Crystal & Space group & observed & Functional & Shear modulus μ [GPa] & Young modulus [GPa] \\
\hline
Mg$_{3}$CH$_{3}$Br$_{5}$ & P31m, no. 157 & - & r2SCAN+rVV10 & 12 & 31 \\
NbNF2 & P3121 & - & PBEsol & 45 & 107 \\
YCu$_{3}$I$_{6}$ & Pmn2$_{1}$, no. 31 & - & r2SCAN+rVV10 & 11 & 28 \\
Si2ON2 & Ima2 & Si2ON2 (Cmc21): shear modulus 92 GPa (ceramic, hot-pressed), Young's modulus 222 GPa (ceramic, hot pressed with 5 wt% MgO, 99% dense) & r²SCAN & 104 & 255 \\
GeO$_{2}$ & Cm, no. 8 & GeO2 (amorphous): Young's modulus 43.1 GPa; GeO2 (rutile structure, P42/mnm): shear modulus 150.8 GPa (298 K, isotropic average) & r²SCAN & 118 & 292 \\
MoTc$_{2}$Ge & Fm$\bar{3}$m, no. 225 & - & r²SCAN & 91 & 245 \\
GaAl$_{3}$Te$_{6}$ & P1, no. 1 & - & r2SCAN+rVV10 & 20 & 48 \\
CaGdGaHfO$_{6}$ & Pc, no. 7 & - & r²SCAN & 88 & 229 \\
AgHfIrS$_{4}$ & Imma, no. 74 & - & r2SCAN+rVV10 & 24 & 66 \\
BiAsO$_{4}$ & I4$_{1}$/amd, no. 141 & - & r²SCAN & 36 & 98 \\
tetragonal Li₂MgSiTe₄ & I4̄ & - & r²SCAN & 12 & 30 \\
Ag2HgSnTe2S2 & C2 & - & r2SCAN+rVV10 & 13 & 35 \\
Zr12Al3N4 & Pmm2 & - & r²SCAN & 76 & 191 \\
Mo$_{5}$Os$_{4}$Ir$_{15}$ & P$\bar{3}$m1, no. 164 & - & r²SCAN & 213 & 538 \\
NaAg$_{3}$Ge$_{2}$O$_{6}$ & P1, no. 1 & - & r²SCAN & 19 & 52 \\
WPd$_{3}$ & P6$_{3}$/mmc, no. 194 & - & r²SCAN & 90 & 240 \\
BaCuGe & Pnma, no. 62 & - & r²SCAN & 16 & 42 \\
BaSrSiO4 & P21/c & - & r²SCAN & 46 & 117 \\
La$_{2}$AlRhO$_{6}$ & R$\bar{3}$, no. 148 & - & r²SCAN & 77 & 204 \\
Au5Al6O12 & P2/m & - & r²SCAN & 75 & 197 \\
monoclinic LuSb₃Se₆ & P2₁/c & - & r2SCAN+rVV10 & 12 & 32 \\
K$_{7}$LaIrTa$_{7}$O$_{24}$ & P1, no. 1 & - & r²SCAN & 121 & 303 \\
SrBe$_{2}$SiO$_{5}$ & P31c, no. 159 & - & r²SCAN & 94 & 232 \\
Ta$_{2}$NbHg & P4/nmm, no. 129 & - & r²SCAN & 43 & 118 \\
V$_{3}$AuC$_{2}$ & P6$_{3}$/mmc, no. 194 & - & r²SCAN & 91 & 240 \\
Sc$_{6}$HfNb$_{5}$O$_{24}$ & P$\bar{1}$, no. 2 & - & r²SCAN & 68 & 180 \\
Ni$_{9}$Ir$_{2}$Zn & P$\bar{3}$m1, no. 164 & - & r²SCAN & 100 & 262 \\
PbLu$_{6}$Bi$_{9}$Te$_{24}$ & R3m, no. 160 & - & r2SCAN+rVV10 & 16 & 40 \\
Mo$_{23}$Rh$_{4}$Al$_{3}$ & P4/mmm, no. 123 & - & r²SCAN & 113 & 295 \\
Nd$_{2}$WO$_{6}$ & I4$_{1}$/acd, no. 142 & - & r²SCAN & 49 & 128 \\
Ca$_{2}$RuO$_{4}$ & P2$_{1}$/c, no. 14 & - & r²SCAN & 44 & 120 \\
AgAu$_{3}$Bi$_{2}$ & R$\bar{3}$m, no. 166 & - & r2SCAN+rVV10 & 27 & 74 \\